Computed values

Task: estimate the CCSD(T)//ωB97X-D3(BJ) result for the gas-phase dissociative electron attachment e⁻ + MgCp(iPr) → Mg(iPr) + Cp⁻ (remark: not checked against measurements).
Answer: thermochemical threshold energy at 0 K 1.87 eV